Simulation summary

Task: estimate the r²SCAN+rVV10//rev-vdW-DF2 result for MoH2Cp2 adsorbed on Si-terminated tetragonal MoSi2(112) (remark: the same calculation in rev-vdW-DF2 missed its lab check on binding energies; some starts fell apart, so it may be short-lived).
Answer: harmonic free energy of adsorption at 10 Pa (200 °C) -0.10 eV, harmonic free energy of adsorption at 10 Pa (300 °C) 0.17 eV and harmonic free energy of adsorption at 10 Pa (400 °C) 0.44 eV

Task: estimate the r²SCAN+rVV10//rev-vdW-DF2 result for CH3NH2 adsorbed on Si-terminated NiSi2(111) (remark: the same calculation in rev-vdW-DF2 missed its lab check on binding energies).
Answer: harmonic free energy of adsorption at 10 Pa (200 °C) -0.01 eV, harmonic free energy of adsorption at 10 Pa (300 °C) 0.24 eV and harmonic free energy of adsorption at 10 Pa (400 °C) 0.48 eV

Q: What does rev-vdW-DF2 give for CF3CHO(ads) on Ir(211) (remark: this method missed its lab check on binding energies)?
A: The harmonic free energy of adsorption at 10 Pa (200 °C) is -0.51 eV, the harmonic free energy of adsorption at 10 Pa (300 °C) is -0.23 eV and the harmonic free energy of adsorption at 10 Pa (400 °C) is 0.05 eV.

Task: estimate the RPBE//rev-vdW-DF2 result for adsorbed TaCl3 on Al-terminated Al3Ta(110) (remark: the same calculation in rev-vdW-DF2 missed its lab check on binding energies; may be bound too weakly, as this method favours another spin).
Answer: harmonic free energy of adsorption at 10 Pa (200 °C) -1.47 eV, harmonic free energy of adsorption at 10 Pa (300 °C) -1.21 eV and harmonic free energy of adsorption at 10 Pa (400 °C) -0.96 eV